Calculated properties

With DFT (r2SCAN), we obtain for LiSr2CuN2 (P42/mnm) a mean Bader atomic volume of lithium of 4.0 Å³, a mean Bader atomic volume of strontium of 19.2 Å³, a mean Bader atomic volume of copper of 22.3 Å³ and a mean Bader atomic volume of nitrogen of 20.5 Å³.
Calculations on monoclinic intermetallic Ni$_{2}$RhPt$_{8}$ (C2/m) with DFT (r2SCAN) yield a D(E$_{F}$) with spin-orbit interaction of 1.14 per eV per atom and a binding energy per atom relative to free atoms (SOC included) of 5.11 eV per atom.
With r²SCAN+U+rVV10, we obtain for triclinic nickel rhodium fluoride NiRh$_{2}$F$_{12}$ (P-1) a band gap pressure coefficient of -8.5 meV/GPa, a calculated ∂E$_{g}$/∂(ln V) of 0.25 eV, a calculated direct band gap deformation potential ∂E$_{g}$,dir/∂ln V of 0.38 eV, a slope of ln(magnetic moment) vs. ln(volume) of 0.10 and a B of 29.4 GPa.
Calculations on rhombohedral AgSbS$_{3}$ (R-3) with r²SCAN+rVV10 shifted to the HSE06 gap yield a n$_{o}$(589 nm) of 3.81 and a n$_{c}$(589 nm) of 3.40.